First-principles data

DFT-r2SCAN predicts that the coincidence interface of W(110) with N-terminated TiN(111) (matched at 14:13 surface cells, rotated by 0.8°, TiN strained by 0.8% and -2.2%) (remark: not checked against measurements; an idealized interface; its electronic or magnetic state is unsure) has a cleavage energy within the W, with the interfacial W layer remaining attached of 6.65 J/m².